{"compound": "otherwise H-covered Si(110)", "system": "reaction PH3(g) → PH2* + H* (dissociative adsorption) at two bonded surface atoms (bare Si and bare Si), 1.25 nm² cell", "method": "RPBE//r²SCAN+rVV10", "remark": "not checked against measurements", "E_ads of the unreacted molecule (negative = bound) [eV]": -0.47, "E_rxn (product vs. separated reactants) [eV]": -1.73}
{"compound": "polar orthorhombic (Pca21) HfO2 with Ce on 12.5% of the cation sites, with the dopants filling adjacent cation planes in turn, normal to the polar phase's b axis", "system": "stress-free, Hf28Ce4O64 cell", "method": "r²SCAN+rVV10", "remark": "not checked against measurements", "polycrystalline bulk modulus in the Hill approximation [GPa]": 220, "arithmetic mean of the Voigt and Reuss shear moduli [GPa]": 108}
{"compound": "polar orthorhombic (Pca21) ZrO2 with Zn on 3.12% of the cation sites and compensating vacancies on 1.56% of the O sites", "system": "zero stress, single Zr31ZnO63 SQS, homogeneous polarization switching via Pbcm, O ions crossing the cation planes", "method": "DFT (PBEsol)", "remark": "the same calculation in r2SCAN+rVV10 missed its lab check; real films switch at far lower fields", "intrinsic coercive field from the maximum slope of the switching path, forward [MV/cm]": 14.0, "homogeneous-switching coercive field from the path's steepest slope, backward [MV/cm]": 14.0}
{"compound": "sapphire (alumina)", "system": "Fe_i center, charge 0, spin 1, about S6 symmetry, nucleus: Al with 6 O at 1.84 to 1.98 Å, 3.68 Å from the atom with the most spin, mean of 6 alike", "method": "DD-PBE0 on HSE06 geometries", "remark": "the isotropic part lacks core polarization", "isotropic component of the aluminum-27 hyperfine interaction [MHz]": 1.38, "²⁷Al anisotropic hyperfine constant b (A∥ = a + 2b) [MHz]": 0.44}
{"compound": "low-density amorphous InGaZnO4 (5.24 g/cm³)", "system": "O atom (neighbours Ga at 1.82 Å (which has 3 O), Ga at 1.87 Å (4 O), Zn at 1.93 Å (4 O); 2.93 Å from the defect) at an O vacancy (charge +1; the missing O was bonded to 2 In and 1 Ga; nearest metals In at 2.4 Å, In at 2.5 Å, Ga at 3.1 Å, Ga at 3.1 Å and In at 3.5 Å)", "method": "r2SCAN meta-GGA", "remark": "a learned potential made the glass; this form is never the stable one in HSE06", "integrated s spin density within the atom's PAW sphere [electrons]": 0.005, "p-electron spin moment of the atom within its PAW sphere [electrons]": 0.054}
{"compound": "gas-phase reaction La(NMe2)3 + NH3 → La(NH2)(NMe2)2 + HNMe2", "method": "ωB97M-V//PBE0-D3(BJ)", "remark": "not checked against measurements; the saddle lies below the separated products; the reactants first form a complex; the barrier from the reactants' complex may be much higher", "one-step activation enthalpy at 298 K relative to the separated reactants [kJ mol⁻¹]": -35.2, "activation Gibbs energy ΔG‡ at 298 K and 1 bar for a single step, with separated reactants as the zero of energy [kJ mol⁻¹]": 7, "activation Gibbs energy ΔG‡ at 500 K and 1 bar for a single step, with separated reactants as the zero of energy [kJ mol⁻¹]": 37, "activation Gibbs energy ΔG‡ at 700 K and 1 bar for a single step, with separated reactants as the zero of energy [kJ mol⁻¹]": 66}
{"compound": "amorphous HfO2 film surface with an areal OH density of 6.7/nm²", "system": "reaction benzotriazole → C6H4N3* + H* (by N-H scission), 1.19 nm² periodic slab model", "method": "HSE06-D3(BJ)//r²SCAN+rVV10", "remark": "r2SCAN+rVV10 missed its lab check on barriers; one patch of a glass that a learned potential made", "activation barrier relative to the adsorbed state [eV]": 0.18, "ETS − E(separated reactants) [eV]": -1.53}
{"compound": "gaseous FeI(CO)", "system": "name: carbonyliodoiron", "method": "PBE0-D3(BJ)//ωB97X-D3(BJ)", "remark": "not checked against measurements; probably a little low, as the bonds to iodine come out too short", "electron affinity (vertical) [eV]": 1.18, "anion vertical detachment energy [eV]": 1.55}
{"compound": "tantalum", "space_group": "Im-3m", "system": "migration of the hydrogen interstitial, at the highest-energy saddle point for 3D diffusion, H coordinated by 5 Ta", "method": "r2SCAN meta-GGA", "shortest H-Ta interatomic distance [Å]": 1.86, "H offset from the nearest ideal Ta position [Å]": 1.73, "H jump distance [Å]": 1.17}
{"compound": "uncovered (111) face of CoSi2 with a terminal silicon–cobalt–silicon trilayer", "system": "Sn atom (bonded to 4 N, and to Co and Si of the surface) of intact adsorbed Sn(NMe2)4, adsorbate coverage of 0.91 per nm²", "method": "PBEsol ΔSCF on r²SCAN+rVV10 geometries", "remark": "its lab check passed, but had no case like this; partly dissociated, with a bond stretched by over 18%; its calibration, in a metal, may not carry over; at best metastable, as a reacted form is lower", "Fermi-referenced Sn 3d5/2 XPS binding energy calibrated to a single measured peak [eV]": 485.97}
{"compound": "H-passivated Si0.5Ge0.5(001)-(2×1) strained to the Si lattice constant (−2.0%)", "system": "reaction Ge2H6(g) + H* → GeH3* + GeH4(g) (exchange with a surface group; the molecule's Ge atom gives one of its own H atoms to the leaving group, and takes the surface's) at a surface Si atom, 2.36 nm² simulation cell", "method": "HSE06-D3(BJ)//r²SCAN+rVV10", "remark": "not checked against measurements; one random arrangement of the alloy", "E_ads of the unreacted molecule (negative = bound) [eV]": -0.56, "ΔE_rxn from the separated reactants to the separated products [eV]": -0.28, "reaction energy ΔE, separated reactants → adsorbed products (before desorption) [eV]": -0.51, "desorption energy E_des (gaseous product) [eV]": 0.23}
{"compound": "isolated neutral V–Se atom pair", "system": "lowest-energy electronic solution found, classical scattering integral over the repulsive part of the pair potential, energy as ECM", "method": "scalar-relativistic Hartree-Fock", "remark": "not checked against measurements", "σMT(E = 100 eV) [Å²]": 3.95, "σMT(E = 300 eV) [Å²]": 2.39, "σMT(E = 1000 eV) [Å²]": 1.19, "σMT(E = 3000 eV) [Å²]": 0.593}
{"compound": "anatase TiO2 with 2 Al for Ti and 1 O vacancy in 8 formula units", "system": "lowest arrangement found, (101) film at -2% biaxial strain, space group P1, the ideal anatase cell's axes, single domain at 0 K and fixed strain", "method": "DFT-LDA", "remark": "the same calculation in r2SCAN+rVV10 missed its lab check; the anatase cell is partly reconstructed; functionals give different space groups; for one orientation of the dopants", "ΔD/(ε0 ΔE) normal to the film between E = ±1 MV/cm": 16.6, "P_ind normal to the film (E = 1 MV/cm) [μC/cm²]": 1.38, "out-of-plane energy storage density at 1 MV/cm [J/cm³]": 0.69}
{"compound": "beta-Si3N4", "space_group": "P63/m", "system": "interstitial Pt, in its lowest form at each charge", "method": "r2SCAN meta-GGA", "remark": "the supercell may bias an open shell's anisotropy; not checked against measurements", "sensitivity of the defect formation energy to biaxial tensile strain in the (001) plane, charge state +1, electron chemical potential at the VBM [meV/%]": -114, "lowest slope of formation energy vs. tensile strain among defect orientations, uniaxial stress along [100], charge +1, Fermi level at the valence band maximum [meV/%]": -105, "maximum strain derivative of the defect formation energy over orientations, uniaxial tension along [100], charge state +1, Fermi level at the VBM [meV/%]": 48}
{"compound": "amorphous Ga2O3 (a-Ga2O3)", "system": "Ga atom (bonded to 4 O; 3.53 Å from the defect) at an O vacancy (charge +2; the missing O was bonded to 3 Ga; nearest metals Ga at 1.7 Å, Ga at 2.0 Å, Ga at 2.0 Å, Ga at 3.0 Å and Ga at 3.5 Å)", "method": "HSE06 on r²SCAN geometries", "remark": "such values missed their lab check; a learned potential made the glass; includes a lasting rearrangement of the glass", "quadrupole interaction constant C_Q of the ⁷¹Ga nucleus [MHz]": 24.5}
{"compound": "non-crystalline SiO2", "system": "reaction Si-O + H2S → Si-SH + H-O of one molecule with one Si-O bond, at a typical Si–O–Si linkage of 158°, breaking bond 1.61 Å, target Si bonded to 4 O, leaving O to 2 Si", "method": "PBE0-D3(BJ) on r²SCAN+rVV10 geometries", "remark": "barely checked against measurements; a learned potential made the glass; probably about 0.2 eV too low, to judge by coupled cluster on molecules", "ΔE‡ (relative to the separated gas molecule and glass) [eV]": 2.00, "reaction barrier measured from the molecule's most stable state beside the bond [eV]": 2.40}